formula  space group  method  G [GPa]  elastic modulus [GPa]
MnTcN  P63mc, #186  r2SCAN meta-GGA  124  306
Y4BiSe3  Pm-3m, #221  r2SCAN+rVV10  40  101
ScZr4N5  I4/m, #87  r2SCAN meta-GGA  167  411
TaWN2  P-6m2, #187  GGA-PBEsol  211  536
Li3Mg2Si5  P4/mmm, #123  r2SCAN meta-GGA  43  104
Sr3V2WO9  P4/mmm, #123  r2SCAN meta-GGA  104  262
VO2F  Pmm2, #25  r2SCAN+U  20  53
Pd12O6BrCl11  C2, #5  r2SCAN meta-GGA  13  37